DFT results

According to r2SCAN+rVV10 on r2SCAN geometries, the recoil ejection of SiI from the surface of Si(111), with one H on each top Si atom, then modified (H replaced by I: 5.2 per nm²) (kick along the outward normal to the group SiI as a whole, which has 3 Si-Si bonds to the surface and whose Si lies 2.45 Å below the highest atom, 1.15 nm² cell at 0 K) (remark: the same calculation in r2SCAN missed its lab check on differences between elements' cohesive energies) has an unrelaxed removal energy of neutral SiI (all atoms fixed) of 6.35 eV.

At the PBEsol on r2SCAN geometries level, the recoil ejection of HfCl2 from the surface of initially bare monoclinic HfO2(-111), then modified (O replaced by 2 Cl: 5.3 per nm²) (kick along the outward normal to the group HfCl2 as a whole with ligands that it shared with its neighbours, which has 4 Hf-O and 2 Cl-Hf bonds to the surface and whose Hf lies 5.73 Å below the highest atom, 1.31 nm² cell at 0 K) (remark: not checked against measurements) shows an unrelaxed removal energy of neutral HfCl2 (all atoms fixed) of 18.01 eV.